Computed values

At the r2SCANh level, K4NaTa5O15 (space group Pmm2) shows a net moment of 0.00 μB/atom.
According to r2SCAN+rVV10, AgRhS2 (space group P21/m) has a net moment of 0.00 μB/atom.
According to r²SCAN, Cu2CdGeTeSe3 (space group Cm, #8) has a net moment of 0.00 μB/atom.
According to r2SCAN+rVV10, Zn3Al2Se6 (space group C2) has a net moment of 0.00 μB/atom.
According to r2SCANh, Al5Sb3Te3 (space group Pmm2, #25) has a net moment of 0.00 μB/atom.
At the r2SCAN+U level, Mg30MnCrO32 (space group P4/mmm, #123) (remark: the magnetic order is undecided) shows a net moment of 0.14 μB/atom.
At the HSE level, Ca3AlSbO7 (space group I4mm, #107) shows a net moment of 0.00 μB/atom.
At the HSE level, tri-α-PbO2-type zinc tantalate shows a net moment of 0.00 μB/atom.
According to r²SCAN, Zr3IrN (space group Cmcm, #63) has a net moment of 0.00 μB/atom.
At the r²SCAN level, ScAlB3 (space group Cmcm, #63) shows a net moment of 0.00 μB/atom.
According to r²SCAN, half-Heusler yttrium platinum antimonide has a net moment of 0.00 μB/atom.
According to r2SCAN+rVV10, SrSn3Te4 (space group Pm-3m, #221) has a net moment of 0.00 μB/atom.
At the HSE level, MgZn3Se4 (space group I-42m, #121) shows a net moment of 0.00 μB/atom.
At the r2SCAN+rVV10 level, LaMgGa (space group P-62m, #189) shows a net moment of 0.00 μB/atom.
According to r²SCAN, Fe13Si3 (space group Pm-3m, #221) has a net moment of 1.95 μB/atom.
According to r²SCAN, MgAlSn (space group I4/mmm, #139) has a net moment of 0.00 μB/atom.
According to r²SCAN, KZnAs (space group P-6m2, #187) has a net moment of 0.00 μB/atom.
According to r2SCAN+rVV10, MgCd2ZnSe4 (space group I-42m, #121) has a net moment of 0.00 μB/atom.
According to r2SCAN+U, Ag11V6O26 (space group P-1, #2) has a net moment of 0.00 μB/atom.
According to r²SCAN, B2 MnNi (space group Pm-3m, #221) has a net moment of 2.41 μB/atom.
At the r2SCAN+rVV10 level, Ca3(BO3)P (space group P6_3/mmc, #194) shows a net moment of 0.00 μB/atom.
At the r²SCAN level, CaHgSn (space group P63mc) shows a net moment of 0.00 μB/atom.
At the r2SCAN+U level, CaV4O10 (space group P-1, #2) shows a net moment of 0.00 μB/atom.
According to r²SCAN, La8Ge5S (space group I-4, #82) has a net moment of 0.00 μB/atom.
At the optB86b-vdW level, LiSrSb (space group Pnma, #62) shows a net moment of 0.00 μB/atom.
At the r²SCAN level, Sc2In3Al (space group Cmmm, #65) shows a net moment of 0.00 μB/atom.
According to r²SCAN, K2Pd4P3 (space group I-4m2, #119) has a net moment of 0.00 μB/atom.
At the r²SCAN level, InGa2AlO6 (space group P-1, #2) shows a net moment of 0.00 μB/atom.
According to r2SCAN+rVV10, Na4SnO4 (space group P-1) has a net moment of 0.00 μB/atom.
According to r²SCAN, BaBi2Nb2O9 (space group I4/mmm) has a net moment of 0.00 μB/atom.
At the r2SCAN+rVV10 level, OsSbS (space group P2_1/c, #14) shows a net moment of 0.00 μB/atom.
At the r²SCAN level, Fe2MoAl (space group Fm-3m) shows a net moment of 0.00 μB/atom.